La2Zr2O5Te2 (space group I4/mmm), at 6 GPa by DFT (PBEsol) → lowest zone-centre optic mode frequency (negative when imaginary) 49.69 cm^-1
CsCuS (space group P6$_{3}$/mmc) by DFT (PBEsol) (remark: doubtful: the gap is so narrow that the bands may be inverted) → electron band mass 0.39 mₑ
Ba3P2S8 (space group R-3m) by DFT (r2SCAN) → computed minimum direct energy gap 2.131 eV
AlLa$_{2}$Si$_{2}$ (space group Immm), in the La$_{2}$InSi$_{2}$ lattice by PBEsol+D3(BJ) → density of electronic states g(E) within roughly 0.2 eV on either side of the Fermi level 0.775 states/eV per atom
AgAs$_{4}$Li$_{3}$Sr$_{4}$ (space group Imm2) by MS1 (remark: doubtful) → electron band mass 0.39 mₑ
Br$_{2}$Cl$_{3}$Cs$_{2}$ISn$_{2}$ (space group Amm2) by hybrid DFT (HSE06) (remark: doubtful: the cell and its end members may not have kept one structure) → energy of mixing ΔE$_{mix}$ (reference states: Cs$_{2}$Sn$_{2}$Cl$_{5}$I and Cs$_{2}$Sn$_{2}$Br$_{5}$I, both in space group Amm2) -3.635 meV/atom
C$_{4}$Nb$_{2}$SiTi (space group P3m1), uniaxial strain ε = +1.6% along [11$\bar{2}$0] by MS1 → volume 13 Å³/atom
Cu$_{2}$O$_{3}$ (space group Fdd2) by TASK → computed minimum direct energy gap 0.474 eV